First-principles data

MoP (space group P-6m2), free-standing 0.84 nm thick (10-10) film, 6 atomic layers, unlike faces with the top one P-terminated, with 9.7 H atoms/nm² adsorbed in an ordered layer on the top face / r2SCAN (remark: this method missed its lab check on elements' work functions) / work function Φ averaged over both faces: 4.08 eV
gas-phase cleavage of the parent ion WF3(OH)⁺ into the fragment ion WF2(OH)⁺ and atomic F / ωB97M-V//ωB97X-D3(BJ) (remark: not checked against measurements; a ground state's spin is unsure; spin-contaminated) / dissociation energy (T = 0 K): 4.78 eV
substitutional Ge at a lattice site 4.0 Å below the ferromagnetic Ni(111) surface / BEEF-vdW on rescaled rev-vdW-DF2 geometries (remark: the same calculation in rev-vdW-DF2 missed its lab check on pure metals) / substitution energy of Ge for Ni relative to solid Ge and ferromagnetic bulk Ni: -0.77 eV
regular Si-Ge bond near the interface of SiO2 on Ge(001), 0.2 Å into the amorphous SiO2 from interface 2, total charge 0, reaction: Si-Ge + H2 → Si-H + H-Ge / r2SCAN + harmonic transition-state theory (remark: one path at one site in one model; only H's modes are counted; no tunnelling; not checked against measurements) / kinetic isotope effect on the reverse rate constant, k_H/k_D, at 125 °C: 2.5 / kinetic isotope effect on the reverse rate constant, k_H/k_D, at 400 °C: 1.9
biaxially strained (−3.0%) clean Si(001)-(2×1), reaction SiH2Cl2(g) → SiH2Cl* + Cl* (dissociative adsorption; the two halves go to the two atoms of one dimer) at whichever two nearby dimer atoms give the lowest path (bare Si and bare Si), 2.22 nm² cell / RPBE//r2SCAN+rVV10 (remark: r2SCAN+rVV10 missed its lab check on barriers) / forward reaction barrier from the adsorbed state: 0.15 eV / apparent barrier referenced to separated reactants: 0.26 eV / activation energy of the reverse reaction: 1.69 eV / max(E_j − E_i) over all states i and later states j of the reaction path: 0.26 eV
dissociation of an isolated RhCl(CO)3 molecule into Rh(CO)3 and Cl⁻ upon capture of a free electron / ωB97M-V//ωB97X-D3(BJ) (remark: not checked against measurements) / thermochemical onset at 0 K: 0.12 eV
V_O defect in the interface region of a-HfO2 on a-In2O3, 2.4 Å into the amorphous In2O3 from interface 1, total charge 0, reaction: the O vacancy + H2 → 2 H on its cations / HISS (remark: one path at one site in one model; a route with other bond changes is lower; an end point may not be fully relaxed; may include a change elsewhere in the stack; not checked against measurements) / reverse reaction barrier: 0.96 eV
CH adsorbed on Ru(10-15), 1.35 nm² cell / optB88-vdW//rev-vdW-DF2 / integral formation energy per adsorbate at 0.7 nm⁻², CH4(g)/H2(g) references: 0.51 eV / integral formation energy per adsorbate at 3.0 nm⁻², CH4(g)/H2(g) references: 0.46 eV / integral formation energy per adsorbate at 5.9 nm⁻², CH4(g)/H2(g) references: 0.63 eV / integral formation energy per adsorbate at 8.9 nm⁻², CH4(g)/H2(g) references: 0.73 eV / integral formation energy per adsorbate at 11.8 nm⁻², CH4(g)/H2(g) references: 0.79 eV / integral formation energy per adsorbate at 12.6 nm⁻², CH4(g)/H2(g) references: 0.90 eV